Calculated properties

Crystal, Symmetry, Case, Method, Result
NaLuRuH₆, F4̄3m, -, DFT-HSE06, calculated largest gap near E_F 4.063 eV; calculated HOMO-LUMO gap 4.063 eV
SiS₂ (silicon(IV) sulfide), P2₁/c, "Zn_Si center, 1 in 12", HISS, calculated largest gap near E_F 3.153 eV; calculated HOMO-LUMO gap 0.602 eV; total magnetization of the cell 2 μ_B; maximum site-projected spin moment 0.399 μ_B
SeO2, Pmc21, "Pb substituting for Se (site 2 of 2), 25% Pb", DD-r2SCANH+SOC, calculated largest gap near E_F 2.701 eV; calculated HOMO-LUMO gap 2.701 eV
Cd₂Zn₄STe₅, P1, "Al_Zn center (site 2 of 4), 1 in 8", DFT-r2SCAN, calculated largest gap near E_F 1.247 eV; calculated HOMO-LUMO gap 0.000 eV
ScAgTe₂, P2/m, "neutral Ag_Te center (site 2 of 2), 32-atom cell", DFT-HSE06, calculated largest gap near E_F 1.268 eV; calculated HOMO-LUMO gap 0.000 eV
Li₂TlMnBr₆, P1̄, -, B1WC, calculated largest gap near E_F 1.627 eV; maximum site-projected spin moment 3.959 μ_B
ordered Sc₀.₁₂₅Ga₀.₁₂₅Al₀.₇₅N, Pm, "neutral Ga_Al center (site 2 of 6), 32-atom cell", optB86b-vdW, calculated largest gap near E_F 3.569 eV; calculated HOMO-LUMO gap 3.569 eV
RbBrCl₂, R3̄m, "I_Br center, 1 in 12", DFT-HSE06, calculated largest gap near E_F 3.413 eV; calculated HOMO-LUMO gap 3.413 eV